{"formula": "adsorbate-free Al (111) facet", "case": "surface Al atom (bonded to 9 Al, and to Mo of the adsorbate; 0.2 Å below the adsorbate-free surface's top heavy atom) beside intact adsorbed MoO2Cl2, coverage 0.91 × 10¹⁴ cm⁻²", "xc": "r²SCAN+rVV10", "remark": "partly dissociated, with a bond stretched by over 18%; at best metastable, as a reacted form is lower", "Al-Al bond length (min) [angstrom]": 2.66, "length of the longest aluminum–aluminum bond [angstrom]": 3.01, "interatomic distance of the Al-Mo bond (substrate to adsorbate) [angstrom]": 2.48}